Simulation summary

compound & space group & theory & mean separation ⟨d⟩ between bismuth and its 6 closest neighbors [Å] & mean separation ⟨d⟩ between arsenic and its 6 closest neighbors [Å] \\
\hline
La$_{6}$SbBi$_{2}$As$_{3}$ & C2, #5 & DFT (PBEsol) & 3.223 & 3.104 \\